First-principles data

At the DFT-r2SCAN level, an O atom (bonded to 2 In and 1 Zn; 3.18 Å from the defect) at interstitial H (charge +1; as a hydroxyl; nearest metals In at 2.6 Å, Ga at 2.6 Å, In at 3.0 Å, Ga at 3.0 Å and Zn at 3.5 Å) in amorphous InGaZnO4 of low density (5.53 g/cm³) (remark: not checked against measurements; a learned potential made the glass; includes a lasting rearrangement of the glass; without the cell's charged background, about 0.2 eV higher per unit of positive charge; with the core hole its sign may differ) shows an initial-state chemical shift of the O 1s binding energy from its mean in the defect-free film of -0.42 eV and an initial-state chemical shift of the O 1s XPS binding energy from the same atom's defect-free value of -0.27 eV.